First-principles data

r²SCAN+rVV10 gives Ag2Sr3As4 (C2/m) an average volume per atom of 25.0 Å^3/atom.

r²SCAN gives ZnAgFe (P4/nmm) an average volume per atom of 14.3 Å^3/atom.

r²SCAN predicts that ordered Ba0.125Sr0.875 (P-6m2) has an average volume per atom of 58.1 Å^3/atom.

r²SCAN+rVV10 gives Na2CeNdSe4 (P2/m) an average volume per atom of 27.1 Å^3/atom.

r²SCAN predicts that Al3Au5Y2 (Cmc21) has an average volume per atom of 19.2 Å^3/atom.

r²SCAN predicts that Sn2Au3Sb (C2/c) has an average volume per atom of 25.3 Å^3/atom.

r²SCAN+rVV10 predicts that BOS (P1) has an average volume per atom of 14.7 Å^3/atom.

r²SCAN gives Pd3FeAs2 (C2/m) an average volume per atom of 15.4 Å^3/atom.